Computed values

hydroxylated β-Ga2O3(010), with 5.8 terminal OH and 5.8 bridging OH per nm², surface Ga atom (bonded to 5 O, and to O of the adsorbate; 1.8 Å below the adsorbate-free surface's top heavy atom) beside intact adsorbed HCOOH, coverage 0.73 per nm² by r2SCAN ΔSCF on r2SCAN+rVV10 geometries (remark: its lab check passed, but had no case like this; partly dissociated, with a bond stretched by over 18%; its calibration, in a metal, may not carry over; at best metastable, as a reacted form is lower) -> E_B(Ga 2p3/2) (adsorbate-free surface E_vac = 0, calibrated to one experimental line) 1122.69 eV
the gas-phase protolysis Ir(EtCp)(CO)2 + HCOOH → Ir(HCOO)(CO)2 + EtCpH, EtCpH: 1-ethylcyclopentadiene by ωB97X-D3(BJ) -> entropy of activation at 298 K and 1 bar (singlet pathway, from separated reactants) -178.0 J/(mol K), zero-point energy of the singlet transition state relative to the separated reactants -11.3 kJ mol⁻¹
α-cristobalite SiO2(101) with 4.9 single silanols per nm², band of the N-N stretch of NH2 bonded to N and Ru (mixed with the wag of NH2 bonded to N and Ru; one mode per cell) at the reacting site after the step O-Ru(EtCp)* + N2H4 → O-Ru(NHNH2)* + EtCpH (earlier: Ru(EtCp)(dmpd) binds at O-H and loses dmpd as Hdmpd; dmpd = 2,4-dimethylpentadienyl), 1.6 nm² cell by DFT (PBEsol) (remark: not checked against measurements; the product may have lower forms) -> per-cell infrared absorption intensity for light polarized normal to the surface 2.7 km/mol
H3PO4 attack on a SiH(GeH3)2-OH cluster representing SiGe with Si–O bond rupture in aqueous medium, 3 additional explicit water molecules, 1 M etchant, associative pathway, not the lowest path found by ωB97M-V/SMD//B3LYP-D4 (remark: this method missed its lab check; rough, as a constrained structure stands in for a saddle) -> Gibbs free energy barrier at 25 °C (largest rise from the reactants or any preceding minimum) 63.0 kJ mol⁻¹
hexagonal osmium [P6_3/mmc, No. 194], Ta at a substitutional site (Ta_{Os}) by optB86b-vdW on r2SCAN geometries (remark: not checked against measurements) -> E_sol(Ta) vs. bulk Ta -0.74 eV
anatase TiO2:La,Cl (1 La replacing Ti, 1 Cl replacing O, 16-formula-unit cell), lowest-energy config. found, stress σ = 0, s.g. P1, ideal anatase axes a ≤ b by DFT (PBEsol) (remark: the same calculation in PBEsol on the r2SCAN+rVV10 structure missed its lab check) -> electronic contribution to the permittivity along a 6.06, high-frequency relative permittivity ε_∞ in the b direction 5.87, optical-frequency dielectric constant for E ∥ c 5.56
hydroxylated anatase TiO2(001) surface (4.7 terminal OH/nm²), C atom (in C4H8O; bonded to 2 H and 2 C; one of 2 alike) of reacted butanal (turned into C4H9O2 (with OH from the slab, on Ti)), coverage = 0.78/nm2 by PBEsol ΔSCF on r2SCAN+rVV10 geometries (remark: the real surface's full reconstruction is left out; other products may be lower) -> E_B(C 1s) (adsorbate-free surface E_vac = 0, calibrated to one experimental line) 290.04 eV
volume diffusion of Ar in fcc Rh by RPBE (remark: the same calculation in r2SCAN missed its lab check) -> activation energy for diffusion (including any defect formation energy) 2.54 eV
clean w-ZnO(10-10), ligand transfer O* + SOF2 → O-SOF* + F*, which hands F to a top Zn atom (originally bonded to 3 O), A = 1.34 nm² per surface cell by transition-state theory on ωB97M-V//r2SCAN+rVV10 (remark: not checked against measurements) -> log10 of the rate in s⁻¹ at which a free site reacts over the barrier with the gas at 1 Torr, 150 °C 3.6, log10 of the rate in s⁻¹ at which a free site reacts over the barrier with the gas at 1 Torr, 250 °C 3.0, log10 of the rate in s⁻¹ at which a free site reacts over the barrier with the gas at 1 Torr, 350 °C 2.6, common logarithm of the elementary-step rate constant in s⁻¹ at 150 °C, referenced to the adsorbed state 5.4, common logarithm of the elementary-step rate constant in s⁻¹ at 250 °C, referenced to the adsorbed state 6.6, common logarithm of the elementary-step rate constant in s⁻¹ at 350 °C, referenced to the adsorbed state 7.5
La substituting for Nb in amorphous NbN, mean across local environments, one per site by PBEsol on r2SCAN geometries (remark: not checked against measurements; a learned potential made the glass) -> formation energy of the substitutional atom, bulk La and Nb references 1.07 eV
HfO2:(Al,Nb) in the polar Pca2₁ phase, on 6.25% and 6.25% of cation sites respectively, biaxially strained (0%) (001) film, single Hf28Al2Nb2O64 SQS, coherent polarization reversal, O-crossing path through Pbcm (cation planes traversed) by r2SCAN meta-GGA (remark: the same calculation in r2SCAN+rVV10 missed its lab check; real films switch at far lower fields) -> intrinsic coercive field for forward switching, from the steepest slope of the energy path 17.7 MV/cm, homogeneous-switching coercive field from the path's steepest slope, backward 18.6 MV/cm
Ga-site vacancy near the interface of Al2O3 on GaAs(001) terminated by Ga, depth 3.2 Å into GaAs from interface 1 (top cation-terminated GaAs(001)/Al2O3 interface), bonded to 4 As by HISS (remark: one site in one model; a metastable level in HSE06; includes a wider rearrangement of the stack; not converged with the cell's size; the same calculation in HSE06 missed its lab check) -> Fermi level position above the GaAs VBM where the stable charge state changes between 0 and -1 1.14 eV, Fermi level position above the GaAs VBM where the stable charge state changes between -1 and -2 1.26 eV
orthorhombic rhodium silicide [Pnma, No. 62], Cr-for-Rh substitution (Cr_{Rh}) by r2SCAN meta-GGA (remark: not checked against measurements) -> dissolution energy of Cr with elemental bulk Cr and Rh as reference states 1.55 eV
the reaction Ta(NH2)Cp(CO)2* → TaCp(NH)(CO)2* + H* on N-terminated ε-TaN(10-11) by rev-vdW-DF2 (remark: this method missed its lab check) -> E_a from the adsorbed reactant 0.36 eV
diamond (carbon), Mg at a substitutional site paired with a C self-interstitial (Mg_{C}–C_{i}), charge -1, C1 but nearly Cs symmetry, local vibrational mode: the 2nd highest of 2 found about its light atoms, mostly of atoms other than the defect's C by PBEsol at r2SCAN's lattice -> wave number within the harmonic approximation 1586 cm^-1
α-In2Se3-type monolayer AlInSe3 (Se-Al-Se-In-Se, bottom to top), the polar form is the one with its fourfold metal below, in a form with sixfold metals and the middle anion off-centre, on the polar form's lattice by DFT (PBEsol) (remark: not checked against measurements) -> total energy referenced to the polar state 42.57 meV per 5-atom cell
(0001)-oriented wurtzite AlN between shorted (111)-oriented platinum electrodes, 8 cation planes thick, fcc Pt strained to fit the film, abrupt single-domain model, with 1/3 N removed for each outermost cation at its top interface, polarized away from the top interface by TASK on r2SCAN+rVV10 geometries (remark: not checked against measurements; an electrode reconstructed) -> out-of-plane E-field in the film (negative if depolarizing) 3.5 MV/cm
surface reaction SiBr4(a) → SiBr3(a) + Br(a) on the Si termination of Mo3Si(110) in the presence of 11.8 preadsorbed Si atoms per nm², lateral cell area: 1.35 nm² by optB88-vdW//rev-vdW-DF2 (remark: the same calculation in rev-vdW-DF2 missed its lab check on clean surfaces' barriers; the saddle is mainly another motion than the bond's breaking) -> E_a from the adsorbed reactant 0.43 eV, E_a,app (from the gas-phase reactant) -0.27 eV
elementary step CH3C(CH)(O)O* + O* → CH3C(C)(O)O* + OH* on Ir(100) by harmonic transition-state theory on r2SCAN+rVV10//rev-vdW-DF2 (remark: the same calculation in rev-vdW-DF2 missed its lab check on barriers) -> 200 °C forward rate constant per site at unit coverages, log10(k/s⁻¹) 5.9, 300 °C forward rate constant per site at unit coverages, log10(k/s⁻¹) 7.2, 400 °C forward rate constant per site at unit coverages, log10(k/s⁻¹) 8.0, log10 k_b (s⁻¹ per site, unit coverages) at 300 °C 7.4
cubic zirconium nitride [Fm-3m, No. 225], under uniaxial tension along [111], all other stress components relaxed by RPBE (remark: past the first instability in r2SCAN) -> tensile stress (true) at 20% extension 55.1 GPa, tensile stress (true) at 22.5% extension 60.5 GPa, tensile stress (true) at 25% extension 65.4 GPa, tensile stress (true) at 27.5% extension 69.6 GPa, tensile stress (true) at 30% extension 73.4 GPa, tensile stress (true) at 32.5% extension 76.6 GPa
a-GaZnO (Ga:Zn = 1:2), O atom (neighbours Ga at 1.80 Å (which has 4 O), Zn at 1.90 Å (4 O), Zn at 1.98 Å (4 O); 3.23 Å from the defect) at an O vacancy holding one H (charge +1; as H on metal; the missing O was bonded to 2 Ga and 1 Zn; nearest metals Ga at 2.1 Å, Zn at 2.3 Å, Ga at 2.4 Å, Ga at 3.0 Å and Zn at 3.2 Å) by r2SCAN ΔSCF (remark: not checked against measurements; a learned potential made the glass; includes a lasting rearrangement of the glass; without the cell's charged background, about 0.2 eV higher per unit of positive charge) -> ΔE_B(O 1s) with respect to the pristine-film O average -0.63 eV
4H-silicon carbide, S-for-C substitution paired with a C vacancy (S_{C}–V_{C}), 4H polytype, charge +1, Cs symmetry, atom: the defect's S, with 4 Si as neighbours by RPBE at r2SCAN's lattice -> highest single-atom vibrational wavenumber with all other atoms frozen 412 cm^-1
amorphous In-Ga-Zn-O (In:Ga:Zn = 10:1:1), O atom (bonded to 4 In; 3.29 Å from the defect) at interstitial H (charge +1; as a hydroxyl; nearest metals Zn at 2.5 Å, In at 2.8 Å, In at 2.9 Å, In at 2.9 Å and In at 3.0 Å) by LAK on r2SCAN geometries (remark: such values missed their lab check; a learned potential made the glass; the sign means little, as η is near 1) -> ¹⁷O C_Q -1.40 MHz
α-Al2O3(0001) bearing 15.3 bridging OH per nm² (hydroxylated), reaction O-H* + SiI4 → O-SiI3* + HI (first ligand exchange), lateral cell size 1.37 nm² by r2SCAN+rVV10 -> μ_after − μ_before for the surface in this step (per cell, outward component, without any gaseous product) -0.46 e Å